Computed values

Formula & Space group & Theory & Result \\
\hline
Fe₃Ni₁₃ & Amm2 & r2SCAN & average QTAIM charge of Fe 0.40 e; average QTAIM charge of Ni -0.09 e \\
Li3Cu3Ta2S8 & I222 & r2SCAN & average QTAIM charge of Li 0.90 e; average QTAIM charge of Cu 0.49 e; average QTAIM charge of Ta 2.00 e; average QTAIM charge of S -1.02 e \\
ordered Rb₁.₅Na₀.₅TlCl₃ & C2/m & r²SCAN+rVV10 & average QTAIM charge of Rb 0.85 e; average QTAIM charge of Na 0.90 e; average QTAIM charge of Tl 0.71 e; average QTAIM charge of Cl -0.81 e \\
BaTi₂As₂O & P4/mmm & r2SCAN & average QTAIM charge of Ba 1.38 e; average QTAIM charge of Ti 1.55 e; average QTAIM charge of As -1.55 e; average QTAIM charge of O -1.39 e \\
HfZr2In & P4/mmm & r2SCAN & average QTAIM charge of Hf 0.11 e; average QTAIM charge of Zr 0.40 e; average QTAIM charge of In -0.91 e \\
Al2SbTe4 & P4/nnc & r²SCAN+rVV10 & average QTAIM charge of Al 1.98 e; average QTAIM charge of Sb 0.50 e; average QTAIM charge of Te -1.11 e \\
Y3Pt4Ge13 & Cc & r2SCAN & average QTAIM charge of Y 1.75 e; average QTAIM charge of Pt -1.15 e; average QTAIM charge of Ge -0.05 e \\
HfRuAl3 & Pm-3m & r2SCAN & average QTAIM charge of Hf 1.26 e; average QTAIM charge of Ru -4.29 e; average QTAIM charge of Al 1.01 e \\
LaIr₂Sn₄ & Pnma & r2SCAN & average QTAIM charge of La 1.43 e; average QTAIM charge of Ir -1.45 e; average QTAIM charge of Sn 0.37 e \\
gamma-Ir₂Zn₁₁ & - & r2SCAN & average QTAIM charge of Ir -1.25 e; average QTAIM charge of Zn 0.23 e \\
HoHO & F4̄3m & r2SCAN & average QTAIM charge of Ho 2.10 e; average QTAIM charge of O -1.42 e; average QTAIM charge of H -0.69 e \\
NiPtCuSn & F4̄3m & r2SCAN & average QTAIM charge of Ni -0.04 e; average QTAIM charge of Pt -0.99 e; average QTAIM charge of Cu 0.23 e; average QTAIM charge of Sn 0.81 e \\
CaLa₃Rh₂Si₆ & P6/mmm & r2SCAN & average QTAIM charge of Ca 1.38 e; average QTAIM charge of La 1.56 e; average QTAIM charge of Rh -1.26 e; average QTAIM charge of Si -0.59 e \\
ordered Sr₀.₈₁₂₅Ca₀.₁₈₇₅ & Amm2 & r2SCAN & average QTAIM charge of Sr 0.27 e; average QTAIM charge of Ca -1.15 e \\
CaLa₂Ga₃ & P4/mmm & r2SCAN & average QTAIM charge of Ca 1.31 e; average QTAIM charge of La 1.21 e; average QTAIM charge of Ga -1.24 e \\
KNiInF₆ & P3̄1c & r²SCAN+U & average QTAIM charge of K 0.92 e; average QTAIM charge of Ni 1.49 e; average QTAIM charge of In 2.18 e; average QTAIM charge of F -0.76 e \\